We ran DFT (PBEsol) on a neutral V vacancy (13-fold site) in V6Ge2P in P31m (27-atom cell, from the pure elements) and found that its formation enthalpy is 2.37 eV.
We ran r2SCAN meta-GGA on neutral antisite Ga on the P sublattice (Ga_P) (site 2 of 3) in ordered GaP0.75Sb0.25 in R3m (32-atom simulation cell, with respect to the elemental phases) (remark: doubtful) and found that its formation enthalpy is 2.12 eV.
We ran r²SCAN+D3(BJ)-ATM on a neutral F vacancy in HfVF6 in Fm-3m (32-atom cell, from the pure elements) and found that its formation enthalpy is 6.72 eV.
When a neutral Au vacancy (next to 8 Ag and 4 Au) in Au5Ag4In2 in Pbam (44-atom cell, from the pure elements) is calculated with r²SCAN+D3(BJ), the formation enthalpy is 0.82 eV.